crystal & space group & system & method & remark & ⁹¹Zr quadrupole coupling constant C$_{Q}$ [MHz] & Voronoi spin population of the atom [electrons] \\
\hline
monoclinic ZrO2 & P21/c & interstitial F next to interstitial H, charge +1, spin 1/2, about C1 symmetry, nucleus: Zr with 7 O at 2.05 to 2.28 Å, 4.29 Å from the atom with the most spin & DD-PBE0 on HSE06 geometries & - & -27.6 & 0.006 \\
monoclinic HfO$_{4}$Zr & Pc, No. 7 & point defect $\mathrm{O_{i}}$, polar orthorhombic phase, Hf and Zr in alternate (001) planes, charge -1, spin 1/2, about C1 symmetry, nucleus: Zr with 8 O at 2.07 to 2.51 Å, 2.11 Å from the atom with the most spin & r2SCAN on HSE06 geometries & this charge is never the stable one & -42.0 & -0.013 \\